Computed values

* fcc copper, S_Cu defect: DFT-PBEsol (remark: this method missed its lab check) one third of the trace of the isotropic elastic dipole tensor, Tr(P)/3 (positive if the defect expands the lattice) 3.3 eV
* SiC (silicon carbide) (space group F4̄3m, No. 216), tin replacing silicon at the intrinsic stacking fault on the (111) plane, charge state 0, relative to its bulk site: PBEsol on rescaled r2SCAN geometries (VASP) (remark: not checked against measurements) E_site at d = 0.3 Å from the fault center (cation-face side, hexagonal layer) -0.035 eV, site energy at 2.2 Å from the fault center toward the anion face (hexagonal stacking) -0.038 eV
* InGaZnO₄ (amorphous), O atom (bonded to 2 In, 1 Ga and 1 Zn; 3.77 Å from the defect) at interstitial H (charge -1; as H on metal; nearest metals Zn at 1.6 Å, Zn at 1.7 Å, Ga at 2.5 Å, Ga at 2.8 Å and In at 3.5 Å): DFT-r2SCAN (remark: not checked against measurements; a learned potential made the glass; usually not the lowest form at this charge; includes a lasting rearrangement of the glass; without the cell's charged background, about 0.2 eV higher per unit of positive charge; with the core hole its sign may differ) initial-state O 1s core-level binding energy shift relative to the O average in the defect-free film 0.18 eV, initial-state O 1s core-level binding energy shift relative to the same atom in the defect-free structure -0.39 eV
* cubic BAs (space group F-43m), vacancy of B, in its lowest form at each charge: DFT-HSE06 (remark: the spin is unsure; not checked against measurements) charge-state transition level (-/2-) referenced to the VBM 1.17 eV, pressure coefficient of the (-1/-2) transition level relative to the valence band maximum 0 meV/GPa, pressure coefficient of the (-1/-2) transition level relative to the conduction band, as depth below the CBM -7 meV/GPa
* (101)-oriented alpha-cristobalite SiO₂ with a silanol number of 4.9 OH/nm2 (all single silanols), reaction O-SiH2I* + H → O-SiH2* + HI (ligand's removal by a hydrogen atom; following O-H* + SiH2I2 → O-SiH2I* + HI; the grafted Si is bonded to one O of the surface), cell area 1.63 nm²: r2SCAN+rVV10 (remark: not checked against measurements; no other adsorption site was searched) E(pre-reaction complex) − E(surface) − E(gas-phase reactant) -0.06 eV
* the reaction Rh(C2H4)2(Cp)* + O* → Rh(C2H4)2* + cyclo[CH(O)CHCHCHCH]* on Rh(111): RPBE//rev-vdW-DF2 (remark: this method puts whole depositions too far uphill) reaction energy relative to isolated adsorbed species, without coadsorbate interactions -0.31 eV
* Si₀.₅Ge₀.₅(100)-2×1 with one F saturating the dangling bond of each dimer atom, etch step (*Ge)2(*GeF)SiF + HF(g) → (*Ge)(*GeF)SiF2 + *GeH (HF breaking the Si-Ge back bond), at the Si atom initially bonded to one F (1.59 Å) and three Ge (2.38, 2.38, 2.46 Å), 2.38 Å bond cleaved, 1.22 nm² surface cell: transition-state theory on HSE06-D3(BJ)//r2SCAN+rVV10 with a ωB97M-V cluster correction (remark: r2SCAN+rVV10 missed its lab check on barriers; one random arrangement of the alloy) log10 of the rate of passage through the TS in s⁻¹ per free site from the gas-phase reactant at 1 Torr and 25 °C -16.5, log10 of the rate of passage through the TS in s⁻¹ per free site from the gas-phase reactant at 1 Torr and 250 °C -8.2, log10 of the rate of passage through the TS in s⁻¹ per free site from the gas-phase reactant at 1 Torr and 600 °C -3.7, base-10 logarithm of the first-order rate constant in s⁻¹ for reaction of the adsorbed reactant at 25 °C -14.6, base-10 logarithm of the first-order rate constant in s⁻¹ for reaction of the adsorbed reactant at 250 °C -2.9, base-10 logarithm of the first-order rate constant in s⁻¹ for reaction of the adsorbed reactant at 600 °C 3.3
* 4H-SiC (space group P6₃mc) in which N replaces 2.08% of the C atoms (1.0×10²¹ cm⁻³), neutral dopants periodically arranged on quasi-cubic sites (4 Si neighbors, symmetry 3m), undoped lattice constants from r2SCAN, SOC omitted: TASK on r2SCAN geometries (remark: the same calculation in HSE06 missed its lab check; another form is close in energy, and other methods may prefer it) Fermi level relative to the valence band maximum 3.297 eV, electron conductivity effective mass 0.398 m₀, bare plasma frequency ωp 1.87 eV
* gas-phase dissociative electron attachment e⁻ + Ta(NEt)I3 → TaI3 + NEt⁻: r2SCAN-D4//ωB97X-D3(BJ) (remark: not checked against measurements; a ground state's spin is unsure) thermodynamic threshold energy at 0 K 5.88 eV
* non-crystalline In–Ga–Zn oxide with [In]:[Ga]:[Zn] = 2:1:1, O atom (of a hydroxyl; neighbours Ga at 1.87 Å (which has 4 O), In at 2.15 Å (4 O); H at 1.007 Å; 1.01 Å from the defect) at an O vacancy holding two H (charge +2; as one H on metal and a hydroxyl; the missing O was bonded to 1 In, 1 Ga and 2 Zn; nearest metals In at 1.8 Å, Zn at 2.0 Å, Zn at 2.2 Å, Ga at 2.4 Å and Zn at 3.6 Å): DFT-r2SCAN (remark: not checked against measurements; a learned potential made the glass; without the cell's charged background, about 0.2 eV higher per unit of positive charge; with the core hole its sign may differ) initial-state O 1s core-level binding energy shift relative to the O average in the defect-free film 1.31 eV, initial-state O 1s core-level binding energy shift relative to the same atom in the defect-free structure 1.22 eV
* ordered Hf₀.₅Zr₀.₅O₂ (space group Pc, No. 7), V_O defect, polar orthorhombic phase, alternating Hf/Zr (001) layers, charge state +1, S = 1/2, O site coordinated by 1 Hf and 2 Zr (average distance 2.11 Å), approximately C1 symmetry: r2SCAN on HSE06 geometries total hafnium spin population 0.20 electrons, total oxygen spin population 0.36 electrons, total zirconium spin population 0.44 electrons
* trivalent silicon defect bonded to three Si atoms near the interface of Hf₀.₅Zr₀.₅O₂/SiO₂ on Si(001), 0.7 Å into the Si from interface 4, the lower (001) face of Si against SiO2, Fermi level at the VBM of Si, against H2 molecules: DFT-r2SCAN (remark: one site in one model; a lower electronic state wasn't relaxed; not checked against measurements) E_form(q = +1) with respect to the H-passivated site 1.20 eV
* strontium silver germanide (SrAg₂Ge₂) (space group I4/mmm, No. 139): DFT-HSE06 (remark: not checked against measurements) spin-summed Fermi surface area 18.9 Å⁻², average Fermi velocity 10.1 ×10⁵ m/s, N(EF) 0.255 states/(eV atom)
* the reaction Ru(acac)3* → Ru(acac)2* + acac* on Ru(0001) precovered with 5.0 H per nm², 1.59 nm² cell, acac: acetylacetonate: RPBE//rev-vdW-DF2 (remark: the search may have missed a lower arrangement of the layer; DFT didn't follow the whole path; the reactant is unbound in this method, so this means little) activation energy (Ea) relative to the adsorbed reactant state 0.24 eV
* bare (010) surface of NiSi (space group Pnma, b < a and b < c), C atom (in C3NiO3; bonded to O and Ni, and to Ni of the surface) of reacted Ni(CO)4 (split into C3NiO3 (on Ni and Si) and CO (on Ni)), at a coverage of 0.89/nm²: r2SCAN ΔSCF on r2SCAN+rVV10 geometries (remark: not checked against measurements; the thin slab distorts; the surface is metastable, as it has a lower form; other products may be lower) C 1s BE shift (adsorbate-free surface WF added, ref. C bound to O and Ni in Ni(CO)₄ gas) -3.22 eV, initial-state part of the C 1s shift (relative to C bonded to O and Ni in gaseous Ni(CO)4, after adding the adsorbate-free surface's work function) 0.02 eV, final-state (screening) part of the C 1s shift (relative to C bonded to O and Ni in gaseous Ni(CO)4, after adding the adsorbate-free surface's work function) -3.24 eV
* water-mediated B–F bond cleavage in aqueous [BF₃–F]⁻, in neat water with 3 additional explicit waters, direct route without adduct formation: DLPNO-CCSD(T)/CBS//B3LYP-D4 plus ωB97M-V/SMD solvation (remark: this method missed its lab check) effective activation Gibbs energy at 25 °C (maximum rise above the lowest preceding minimum, reactants included) 136.4 kJ/mol, base-10 logarithm of the per-bond Eyring rate (s⁻¹) in neat water at 25 °C -11.1
* MoCp(CO)(NO) adsorbed on Mo(321): r2SCAN+rVV10//rev-vdW-DF2 (remark: the same calculation in rev-vdW-DF2 missed its lab check; some starts fell apart, so it may be short-lived) energy of formation from Mo(s), CH₄(g), H₂O(g), NH₃(g) and H₂(g) 5.43 eV
* the reaction AlH(acac)* → AlH* + acac* on Al/Ir-terminated IrAl(110), acac: acetylacetonate: harmonic transition-state theory on RPBE//rev-vdW-DF2 (remark: a bond is so stretched that an adsorbate may be little more than its pieces; the saddle has no imaginary mode on a rigid slab; the surface itself rearranges; the barrier may be far too high, as the path may not begin at the reactant's lowest pose) decadic logarithm of the forward rate coefficient in s⁻¹ at 200 °C -21.7, decadic logarithm of the forward rate coefficient in s⁻¹ at 300 °C -16.2, decadic logarithm of the forward rate coefficient in s⁻¹ at 400 °C -12.3
* reaction 3/4 WSi2(s) + WCl6(g) → 7/4 W(s) + 3/2 SiCl4(g): r2SCAN+rVV10//rev-vdW-DF2 (remark: this method missed its lab check, putting depositions too far uphill) reaction energy without zero-point or thermal corrections -2.82 eV, Gibbs free energy change at 200 °C for gaseous reactants and products each at 1 bar -3.24 eV, Gibbs free energy change at 300 °C for gaseous reactants and products each at 1 bar -3.32 eV, Gibbs free energy change at 400 °C for gaseous reactants and products each at 1 bar -3.40 eV
* non-crystalline In–Ga–Zn oxide with [In]:[Ga]:[Zn] = 5:1:3, O atom (bonded to 1 In, 1 Ga and 2 Zn at 1.80 to 2.22 Å), defect-free, melt-quenched sample 2: LAK on r2SCAN geometries (remark: such values missed their lab check; a learned potential made the glass) ¹⁷O C_Q -2.38 MHz
* polar orthorhombic (Pca21) HfO₂ with V on 6.25% of the cation sites and N on 3.12% of the anion sites, fully relaxed, single Hf₃₀V₂O₆₂N₂ SQS: r2SCAN+rVV10 cell volume divided by the number of cation sites 32.99 Å³, average polar distortion amplitude per anion, measured from the fluorite positions 0.271 Å
* TiN (100), bare, TiCl4 adsorbed on a full inhibitor layer of butanethiol (bound by BuSH → C4H9S* + ½ H2; 5.6 per nm²), less one molecule per cell,, at a gas pressure of 10 Pa, in a 1.78 nm² simulation cell: transition-state theory on optB88-vdW//r2SCAN+rVV10 (remark: not checked against measurements; its electronic state is in doubt; the reference layer relaxed to a lower form; with estimated vibrations) common logarithm of the fraction of sites occupied by the intact molecule at equilibrium at 250 °C, disregarding reactions -7.5
* near-interface N-Ga3 dangling bond for Al₂O₃ on GaN(0001), 1.0 Å into the GaN from interface 2, the N face, (000-1), of GaN against Al2O3, total charge +1, reaction: among the atoms of N-H + H on an anion, a step that breaks N-H, O-H, Al-O, Al-O and Al-O and forms N-H, O-Al and O-H: DFT-r2SCAN (remark: one path at one site in one model; not checked against measurements) FS energy vs. bare neutral DB, H₂(g) and a hole at the GaN VB edge -3.36 eV
* CF₃CO(a) → CCF₃(a) + O(a) on the Ir(111) facet: rev-vdW-DF2 (remark: this method missed its lab check) activation energy (Ea) relative to the adsorbed reactant state 1.40 eV